At the PBE level, Mo₂N in No. 166 (+1.5% uniaxial strain along [0001]) shows a calculated band gap of 0.00 eV. Measurements on unstrained Mo2N (phase not stated) find a band gap of 0 eV (a metal, no gap).
According to r2SCAN, TaAlO₄ in No. 115 (at 12 GPa) (remark: doubtful) has a hole mass (harmonic mean over directions) of 1.078 m_e.
At the PET-OMat-S (machine-learned potential) level, FeMnGe₂ in No. 4 (+1.6% uniaxial strain along [100], other dimensions held) shows an energy relative to the unstrained cell of 2.127 meV/atom and a uniaxial stress, positive in tension of 3.164 GPa.
According to PBE, NaLiMn2O4 in P2/m (on the lattice of NaLiCo2O4) has a density of states within about 0.2 eV of the Fermi level of 0.398 states/eV per atom, a spin polarisation near the Fermi level of -75.61 % and a largest spin moment on one atom of 3.411 μB.